DFT results

DFT (LDA) run on Ag3ICl2Br6 [C2/m, No. 12] (remark: doubtful: it includes the strain energy of another functional's geometry) finished: energy of mixing from AgIBr2 and AgClBr2 in the C2/m structure = 6.370 meV/atom